Crystal; Case; Method; Remark; Thermodynamically stable charge state across the entire band gap of Ge [e]
Ge dangling bond (Ge_3≡Ge•) with added F near the Al2O3/Ge(001) interface; depth 0.5 Å in the Ge, lower (001) face against Al2O3, interface 2; HSE06; "one site in one model; shallow levels aren't counted; a lower structure may be missing; the defect moves or rebonds away from this site"; 0.00